compound; symmetry; system; experiment; theory; computed widest band gap in the vicinity of the Fermi level [eV]; computed gap between the highest occupied and lowest unoccupied levels [eV]
Ga3Al3As4Sb2; Pmm2; neutral Ga interstitial, 24-atom cell; -; HSE06; 0.800; 0.000
γ-indium monoselenide; R3m; Au substitutional on Se (Au_{Se}) (site 2 of 2), substitution level 1/14; undoped InSe (γ, R3m): band gap = 1.25 eV (single crystal, 298 K, PL peak energy, exfoliated multilayer flake about 20 nm thick, photoluminescence); HSE06+D3(BJ); 1.001; 0.000
Ba4N2FBr; R-3m; Ge substituting for N, 1 in 8; -; r2SCAN; 0.573; 0.000
In5GaP5As; Pmm2; -; -; HSE06; 1.261; 1.261